According to r²SCAN+rVV10, the reaction Al-O + HCl → Al-Cl + H-O of one molecule with one Al-O bond in amorphous Zr2Al2O7 (at one 1.74 Å bond picked for a low transition state, with the attacked Al bonded to 4 O, and the leaving O to 2 Al and 1 Zr at angles of 115° and 129° to the bond, before the molecule comes) (remark: a learned potential made the glass) has a q_Bader(attacked Al) of 2.48 e and a net atomic charge of the leaving O from Bader analysis of -1.58 e.